Simulation summary

We ran r²SCAN on Y2MgRu2 (space group Immm) and found that its shear modulus is 34.6 GPa, its Young's modulus is 91.9 GPa, its Poisson ratio is 0.33, its density is 6.36 g/cm³, its hydrostatic bulk modulus is 88.1 GPa and its universal anisotropy index is 0.27.